r²SCAN gives amorphous Ge17Ag10S73 (remark: a learned potential made the glass) a static dielectric constant of 9.17. r²SCAN predicts that germanium-antimony-selenium-sulfur glass (10 at.% Ge, 25 at.% Sb, 55 at.% Se and 10 at.% S) (remark: a learned potential made the glass) has a static dielectric constant of 18.4. r²SCAN gives germanium-tellurium-selenium-sulfur glass (22 at.% Ge, 28 at.% Te, 25 at.% Se and 25 at.% S) (remark: a learned potential made the glass) a static dielectric constant of 10.8. r²SCAN gives Si-B-Al-O glass (cation ratio Si:B:Al = 62:23:15) (remark: a learned potential made the glass) a static dielectric constant of 4.04.